{"compound": "KNa2Nb3S9", "space_group": "P3m1", "method": "PET-OMat-S+D3(BJ) (machine-learned potential)", "remark": "doubtful: the cell and its end members may not have kept one structure", "ΔH_mix relative to KNbS3 (R3m) and NaNbS3 (R3m) [meV per atom]": 0.536}